r2SCAN+D3(BJ)-ATM predicts that antiferroelectric KCN (remark: without LO-TO splitting) has a highest Γ-point phonon frequency of 2150 1/cm.

WC predicts that NbHfN2 in Pmm2, No. 25 (remark: doubtful: it includes the strain energy of another functional's geometry) has an enthalpy of formation of -1.4 eV/atom.